DFT results

At the PET-OMat-S (machine-learned potential) level, α-iron disilicide shows an incompressibility of 173 GPa. Measurements on it find a bulk modulus of 182 GPa (α).
According to MACE-MPA-0 (machine-learned potential), SrHfFe2Ga10 in Pmmm has a minimum optical phonon frequency ω_min at the Γ point (imaginary modes negative) of 42.51 cm^-1.
According to PBE+D3(BJ), ordered W0.5Mo0.5S1.75Se0.25 in Cm (+1% uniaxial strain along [001], other dimensions held) has a calculated VBM–CBM gap of 0.80 eV.
At the PBE+U level, Sm3TbFe4O12 in P-42m shows a heat of formation of -2.78 eV atom⁻¹.